Simulation summary

Q: What does r²SCAN give for Al at the Σ9 symmetric tilt grain boundary with [11̄0] tilt axis and (221) habit plane in fcc Ir (A = 0.89 nm² per solute) (remark: this method missed its lab check)?
A: The segregation energy from a substitutional site in bulk Ir (negative if bound) (most stable site) is -0.15 eV.